DFT results

We ran LAK ΔSCF on r2SCAN geometries on a Zn atom (neighbours O at 1.90, 2.01, 2.08 and 2.20 Å; nearest metal Zn at 3.04 Å; 3.81 Å from the defect) at an O vacancy (charge +2; the missing O was bonded to 3 Ga; nearest metals Ga at 1.7 Å, Ga at 1.9 Å, Zn at 3.1 Å, Zn at 3.3 Å and Ga at 3.4 Å) in amorphous In-Ga-Zn oxide (In:Ga:Zn = 1:3:2) (remark: not checked against measurements; a learned potential made the glass; includes a lasting rearrangement of the glass; without the cell's charged background, about 0.2 eV higher per unit of positive charge) and found that its Zn 2p chemical shift in binding energy, referenced to the average of all Zn sites in the defect-free film is 0.60 eV.
We ran HSE06 ΔSCF on r2SCAN geometries on a Zn atom (with a share of the trapped electrons; neighbours O at 1.95, 2.00 and 2.09 Å; nearest metal Zn at 2.50 Å; 1.59 Å from the defect) at an O vacancy (charge 0; the missing O was bonded to 1 In, 1 Ga and 2 Zn; nearest metals Zn at 1.6 Å, Ga at 1.8 Å, Zn at 1.8 Å, In at 2.9 Å and Zn at 3.4 Å) in In-Ga-Zn oxide (amorphous, 2:1:2 metal atomic ratio) (remark: not checked against measurements; a learned potential made the glass) and found that its Zn 2p chemical shift in binding energy, referenced to the average of all Zn sites in the defect-free film is -0.26 eV.
We ran HSE06 ΔSCF on r2SCAN geometries on a Zn atom (neighbours O at 1.92, 1.97 and 1.99 Å; H at 1.79 Å; nearest metal Zn at 2.88 Å; 1.79 Å from the defect) at an O vacancy holding one H (charge +1; as H on metal; the missing O was bonded to 1 In and 2 Zn; nearest metals Zn at 1.9 Å, In at 2.1 Å, Zn at 2.4 Å, Zn at 3.0 Å and Zn at 3.0 Å) in In-Ga-Zn oxide (amorphous, 1:3:6 metal atomic ratio) (remark: not checked against measurements; a learned potential made the glass; without the cell's charged background, about 0.2 eV higher per unit of positive charge) and found that its Zn 2p chemical shift in binding energy, referenced to the average of all Zn sites in the defect-free film is 0.52 eV.
When a Zn atom (neighbours O at 1.85, 1.89 and 1.92 Å; nearest metal Zn at 2.77 Å; 2.44 Å from the defect) at an O vacancy (charge +2; the missing O was bonded to 1 In and 3 Zn; nearest metals Zn at 2.4 Å, Zn at 2.4 Å, Zn at 2.4 Å, In at 2.6 Å and Zn at 3.1 Å) in amorphous In-Ga-Zn oxide (In:Ga:Zn = 1:1:4) is calculated with LAK ΔSCF on r2SCAN geometries (remark: not checked against measurements; a learned potential made the glass; includes a lasting rearrangement of the glass; without the cell's charged background, about 0.2 eV higher per unit of positive charge), the Zn 2p chemical shift in binding energy, referenced to the average of all Zn sites in the defect-free film is 0.61 eV.
We ran HSE06 ΔSCF on r2SCAN geometries on a Zn atom (neighbours O at 1.92, 1.94 and 1.94 Å; H at 1.64 Å; nearest metal Zn at 2.68 Å; 1.64 Å from the defect) at an O vacancy holding one H (charge -1; as H on metal; the missing O was bonded to 1 In and 3 Zn; nearest metals Zn at 1.5 Å, Zn at 1.8 Å, In at 2.0 Å, Zn at 2.5 Å and Zn at 3.1 Å) in amorphous indium zinc oxide with an atomic In:Zn ratio of 1:3 (remark: not checked against measurements; a learned potential made the glass; it may ionize in a larger cell; metals trap two of the electrons, and in HSE06 such forms are almost never as stable as charge +1; without the cell's charged background, about 0.2 eV higher per unit of positive charge) and found that its Zn 2p chemical shift in binding energy, referenced to the average of all Zn sites in the defect-free film is -0.03 eV.
When Se on O's site in wurtzite ZnO (P63mc) (charge +2, atom: Zn with 4 O at 1.91 to 2.18 Å, 1 Se at 2.61 Å and 2 Zn at 2.72 Å, 2.6 Å from the defect) is calculated with PBEsol ΔSCF on r2SCAN geometries (remark: such values missed their lab check, which had only other elements), the ΔBE(Zn 2p) vs. defect-free bulk is 1.26 eV.
We ran PBEsol ΔSCF on HSE06 geometries on a Zn atom (bonded to 5 O at 2.00 to 2.28 Å; 3.8 Å into the amorphous InGaZnO4 from the interface) in a stack of non-crystalline HfO2 layer over a non-crystalline InGaZnO4 underlayer (remark: atoms' shifts narrowly missed their lab check; one small model of the interface) and found that its Zn 2p chemical shift from the average binding energy in the bulk-like region of the amorphous InGaZnO4 is 0.10 eV, its initial-state (IS) term of the Zn 2p core-level shift (CLS) with the mean line inside the amorphous InGaZnO4 taken as zero is 0.07 eV and its final-state (relaxation) component of the Zn 2p chemical shift referenced to the mean peak position inside the amorphous InGaZnO4 is 0.03 eV.
When a metal with a share of the trapped electrons at interstitial H (charge -1; with two electrons trapped on metals) in amorphous indium zinc oxide with an atomic In:Zn ratio of 1:1 is calculated with HSE06 ΔSCF on r2SCAN geometries (remark: not checked against measurements; a learned potential made the glass; without the cell's charged background, about 0.2 eV higher per unit of positive charge; some sites may ionize in a larger cell; most sites include a lasting rearrangement of the glass; most sites are probably less stable than at charge +1), the ΔEB(Zn 2p) relative to the Zn average in the defect-free film (mean of 6 sites where the atom is Zn) is -0.05 eV, the Zn 2p binding energy minus its mean value in the defect-free film (minimum over 6 Zn sites) is -0.42 eV and the Zn 2p core-level binding energy shift relative to the Zn average in the defect-free film (maximum over 6 sites where the atom is Zn) is 0.19 eV.
We ran r2SCAN ΔSCF on a Zn atom (neighbours O at 1.91, 1.91 and 1.95 Å; H at 1.83 Å; nearest metal In at 3.00 Å; 1.83 Å from the defect) at an O vacancy holding one H (charge +1; as H on metal; the missing O was bonded to 2 In and 2 Zn; nearest metals Zn at 1.9 Å, In at 2.1 Å, In at 2.3 Å, Zn at 2.9 Å and Zn at 3.5 Å) in amorphous In-Zn oxide (In:Zn = 1:2) (remark: not checked against measurements; a learned potential made the glass; without the cell's charged background, about 0.2 eV higher per unit of positive charge) and found that its Zn 2p chemical shift in binding energy, referenced to the average of all Zn sites in the defect-free film is 0.38 eV.
When a Zn atom (with a share of the trapped electrons; neighbours O at 1.93, 2.03 and 2.08 Å; nearest metal In at 2.59 Å; 4.19 Å from the defect) at interstitial H (charge -1; as a hydroxyl; nearest metals In at 2.6 Å, Zn at 2.6 Å, In at 2.7 Å, Zn at 2.7 Å and In at 2.8 Å) in amorphous In-Ga-Zn oxide (In:Ga:Zn = 5:1:6) is calculated with HSE06 ΔSCF on r2SCAN geometries (remark: not checked against measurements; a learned potential made the glass; the structure isn't a minimum in HSE06; it may ionize in a larger cell; metals trap two of the electrons, and in HSE06 such forms are almost never as stable as charge +1; without the cell's charged background, about 0.2 eV higher per unit of positive charge), the Zn 2p chemical shift in binding energy, referenced to the average of all Zn sites in the defect-free film is 0.08 eV.
We ran HSE06 ΔSCF on r2SCAN geometries on a Zn atom (neighbours O at 1.92, 1.99, 2.25 and 2.37 Å; H at 1.72 Å; nearest metal Ga at 3.03 Å; 1.72 Å from the defect) at an O vacancy holding one H (charge +1; as H on metal; the missing O was bonded to 3 In and 1 Zn; nearest metals Zn at 2.1 Å, In at 2.1 Å, In at 2.6 Å, In at 2.8 Å and Ga at 3.0 Å) in amorphous InGaZnO4 (remark: not checked against measurements; a learned potential made the glass; the structure isn't a minimum in HSE06; without the cell's charged background, about 0.2 eV higher per unit of positive charge) and found that its Zn 2p chemical shift in binding energy, referenced to the average of all Zn sites in the defect-free film is 0.22 eV.
When a Zn atom (bonded to 5 O at 1.98 to 2.30 Å; 2.7 Å from the defect's centre; 0.2 Å into the amorphous InGaZnO4 from the interface) at an O vacancy with added F (charge +1; 2.1 Å into the amorphous SiO2 from the interface) in a stack of amorphous SiO2 on amorphous InGaZnO4 is calculated with PBEsol ΔSCF on HSE06 geometries (remark: atoms' shifts narrowly missed their lab check; one small model of the interface; includes a wider rearrangement of the stack; atoms move off their sites), the Zn 2p CLS vs. the same atom with the defect absent is 0.51 eV, the initial-state term of ΔEB(Zn 2p) relative to the same atom in the defect-free model is 0.44 eV and the ΔEB^final(Zn 2p), screening term only, vs. the same atom without the defect is 0.07 eV.
We ran r2SCAN ΔSCF on the (Zn_Si–Cu_i) defect complex in Si (silicon) (charge -1, atom: Zn with 4 Si at 2.27 to 2.44 Å and 1 Cu at 2.30 Å, part of the defect) (remark: such values missed their lab check, which had only other elements; one k-point can split like atoms by about 0.3 eV) and found that its Zn 2p XPS chemical shift vs. Zn on the Si site (q = -2) is 0.70 eV, its Zn 2p initial-state CLS vs. Zn_Si (q = -2) is 0.66 eV and its Zn 2p XPS shift due to final-state effects (referenced to zinc substituting for silicon in the -2 charge state) is 0.04 eV.
We ran r2SCAN ΔSCF on the nearest metal to an H on metal at interstitial H (charge -1) in amorphous In-Ga-Zn oxide (In:Ga:Zn = 5:1:3) (remark: not checked against measurements; a learned potential made the glass; without the cell's charged background, about 0.2 eV higher per unit of positive charge; some sites include a lasting rearrangement of the glass; most sites probably have a lower form) and found that its average Zn 2p binding energy of the 3 sites bonded to 3 O and 1 H minus the average for Zn in the defect-free film is -0.08 eV and its average Zn 2p binding energy of the 4 sites bonded to 4 O and 1 H minus the average for Zn in the defect-free film is -0.15 eV.
We ran HSE06 ΔSCF on r2SCAN geometries on a Zn atom (with a share of the trapped electrons; neighbours O at 1.99, 2.04 and 2.06 Å; nearest metal Ga at 2.57 Å; 1.63 Å from the defect) at an O vacancy (charge 0; the missing O was bonded to 1 Ga and 2 Zn; nearest metals Ga at 1.5 Å, Zn at 1.6 Å, Zn at 2.0 Å, Ga at 3.1 Å and Zn at 3.6 Å) in amorphous Ga-Zn oxide (Ga:Zn = 1:2) (remark: not checked against measurements; a learned potential made the glass) and found that its Zn 2p chemical shift in binding energy, referenced to the average of all Zn sites in the defect-free film is -0.02 eV.
When a Zn atom (with a share of the trapped electrons; neighbours O at 2.02, 2.03 and 2.10 Å; nearest metal Ga at 2.52 Å; 1.68 Å from the defect) at an O vacancy (charge 0; the missing O was bonded to 1 Ga and 2 Zn; nearest metals Ga at 1.6 Å, Zn at 1.7 Å, Zn at 2.4 Å, Zn at 2.8 Å and Zn at 2.8 Å) in amorphous gallium zinc oxide with an atomic Ga:Zn ratio of 1:5 is calculated with r2SCAN ΔSCF (remark: not checked against measurements; a learned potential made the glass), the Zn 2p chemical shift in binding energy, referenced to the average of all Zn sites in the defect-free film is -0.43 eV.
We ran r2SCAN ΔSCF on a Zn atom (neighbours O at 1.89, 1.93 and 2.08 Å; H at 1.72 Å; nearest metal In at 2.93 Å; 1.72 Å from the defect) at an O vacancy holding two H (charge +2; as one H on metal and a hydroxyl; the missing O was bonded to 3 In and 1 Zn; nearest metals Zn at 1.8 Å, In at 2.1 Å, In at 2.4 Å, In at 2.4 Å and Ga at 3.8 Å) in In-Ga-Zn oxide (amorphous, 2:1:1 metal atomic ratio) (remark: not checked against measurements; a learned potential made the glass; without the cell's charged background, about 0.2 eV higher per unit of positive charge) and found that its Zn 2p chemical shift in binding energy, referenced to the average of all Zn sites in the defect-free film is 0.44 eV.
When a Zn atom (neighbours O at 1.94, 2.04, 2.16 and 2.21 Å; H at 1.66 Å; nearest metal Zn at 2.90 Å; 1.66 Å from the defect) at interstitial H (charge -1; as H on metal; nearest metals Zn at 1.7 Å, In at 2.0 Å, Ga at 2.9 Å, Zn at 2.9 Å and Zn at 3.2 Å) in amorphous In-Ga-Zn oxide (In:Ga:Zn = 3:1:2) is calculated with LAK ΔSCF on r2SCAN geometries (remark: not checked against measurements; a learned potential made the glass; usually not the lowest form at this charge; without the cell's charged background, about 0.2 eV higher per unit of positive charge), the Zn 2p chemical shift in binding energy, referenced to the average of all Zn sites in the defect-free film is 0.27 eV.
We ran HSE06 ΔSCF on r2SCAN geometries on a Zn atom (neighbours O at 1.95, 1.99 and 2.03 Å; H at 1.63 Å; nearest metal Zn at 2.79 Å; 1.63 Å from the defect) at interstitial H (charge -1; as H on metal; nearest metals Zn at 1.6 Å, Zn at 1.7 Å, In at 2.6 Å, In at 2.7 Å and In at 3.5 Å) in amorphous In-Ga-Zn oxide (In:Ga:Zn = 3:1:1) (remark: not checked against measurements; a learned potential made the glass; usually not the lowest form at this charge; includes a lasting rearrangement of the glass; without the cell's charged background, about 0.2 eV higher per unit of positive charge) and found that its Zn 2p chemical shift in binding energy, referenced to the average of all Zn sites in the defect-free film is -0.21 eV.
We ran HSE06 ΔSCF on r2SCAN geometries on a Zn atom (neighbours O at 1.91, 1.92 and 2.00 Å; H at 1.69 Å; nearest metal In at 3.02 Å; 1.69 Å from the defect) at an O vacancy holding two H (charge 0; as two H on metals; the missing O was bonded to 3 In and 1 Zn; nearest metals In at 2.1 Å, Zn at 2.3 Å, In at 2.5 Å, In at 2.6 Å and Zn at 3.4 Å) in In-Ga-Zn oxide (amorphous, 1:1:2 metal atomic ratio) (remark: not checked against measurements; a learned potential made the glass; includes a lasting rearrangement of the glass) and found that its Zn 2p chemical shift in binding energy, referenced to the average of all Zn sites in the defect-free film is 0.51 eV.
We ran LAK ΔSCF on r2SCAN geometries on a Zn atom (neighbours O at 1.91, 1.96 and 2.00 Å; H at 1.70 Å; nearest metal Zn at 2.84 Å; 1.7 Å from the defect) at an O vacancy holding two H (charge +2; as one H on metal and a hydroxyl; the missing O was bonded to 1 In and 3 Zn; nearest metals Zn at 1.9 Å, Zn at 2.2 Å, In at 2.3 Å, Zn at 2.8 Å and Zn at 3.1 Å) in amorphous In-Zn oxide (In:Zn = 1:5) (remark: not checked against measurements; a learned potential made the glass; without the cell's charged background, about 0.2 eV higher per unit of positive charge) and found that its Zn 2p chemical shift in binding energy, referenced to the average of all Zn sites in the defect-free film is 0.29 eV.
We ran r2SCAN ΔSCF on a Zn atom (neighbours O at 1.92, 1.95, 2.07 and 2.09 Å; nearest metal Ga at 2.83 Å) in amorphous gallium zinc oxide with an atomic Ga:Zn ratio of 2:1 (defect-free quenched configuration #1) (remark: not checked against measurements; a learned potential made the glass) and found that its Zn 2p chemical shift in binding energy, referenced to the average of all Zn sites in the defect-free film is 0.11 eV.
We ran HSE06 ΔSCF on r2SCAN geometries on a Zn atom (neighbours O at 1.99, 2.02 and 2.04 Å; H at 1.62 Å; nearest metal In at 2.90 Å; 1.62 Å from the defect) at an O vacancy holding one H (charge +1; as H on metal; the missing O was bonded to 3 In and 1 Zn; nearest metals Zn at 1.8 Å, In at 2.1 Å, In at 2.3 Å, In at 2.6 Å and In at 3.4 Å) in amorphous indium zinc oxide with an atomic In:Zn ratio of 2:1 (remark: not checked against measurements; a learned potential made the glass; without the cell's charged background, about 0.2 eV higher per unit of positive charge) and found that its Zn 2p chemical shift in binding energy, referenced to the average of all Zn sites in the defect-free film is 0.33 eV.
We ran r2SCAN ΔSCF on a Zn atom (neighbours O at 1.96, 1.97, 1.97 and 1.98 Å; nearest metal Zn at 2.72 Å) in In-Ga-Zn oxide (amorphous, 2:1:3 metal atomic ratio) (defect-free quenched configuration #1) (remark: not checked against measurements; a learned potential made the glass) and found that its Zn 2p chemical shift in binding energy, referenced to the average of all Zn sites in the defect-free film is 0.12 eV.
When a Zn atom (neighbours O at 2.02, 2.15, 2.18, 2.19 and 2.29 Å; H at 1.76 Å; nearest metal Ga at 3.05 Å; 1.76 Å from the defect) at interstitial H (charge -1; as H on metal; nearest metals Zn at 1.8 Å, In at 1.8 Å, Ga at 2.5 Å, Ga at 3.1 Å and In at 3.2 Å) in In-Ga-Zn oxide (amorphous, 2:2:1 metal atomic ratio) is calculated with HSE06 ΔSCF on r2SCAN geometries (remark: not checked against measurements; a learned potential made the glass; usually not the lowest form at this charge; without the cell's charged background, about 0.2 eV higher per unit of positive charge), the Zn 2p chemical shift in binding energy, referenced to the average of all Zn sites in the defect-free film is -0.29 eV.
We ran LAK ΔSCF on r2SCAN geometries on a Zn atom (with a share of the trapped electrons; neighbours O at 1.94, 2.03 and 2.20 Å; nearest metal Ga at 2.57 Å; 1.75 Å from the defect) at an O vacancy (charge 0; the missing O was bonded to 2 Ga and 2 Zn; nearest metals Zn at 1.7 Å, Ga at 1.8 Å, Ga at 1.8 Å, Zn at 2.6 Å and Zn at 3.1 Å) in amorphous gallium zinc oxide with an atomic Ga:Zn ratio of 1:1 (remark: not checked against measurements; a learned potential made the glass) and found that its Zn 2p chemical shift in binding energy, referenced to the average of all Zn sites in the defect-free film is 0.40 eV.
When a Zn atom (neighbours O at 1.92, 2.01, 2.05, 2.12 and 2.32 Å; nearest metal Zn at 3.03 Å; 2.64 Å from the defect) at interstitial H (charge +1; as a hydroxyl; nearest metals Zn at 2.3 Å, Zn at 2.6 Å, Zn at 2.7 Å, In at 2.8 Å and In at 2.8 Å) in In-Ga-Zn oxide (amorphous, 4:2:3 metal atomic ratio) is calculated with LAK ΔSCF on r2SCAN geometries (remark: not checked against measurements; a learned potential made the glass; without the cell's charged background, about 0.2 eV higher per unit of positive charge), the Zn 2p chemical shift in binding energy, referenced to the average of all Zn sites in the defect-free film is 0.05 eV.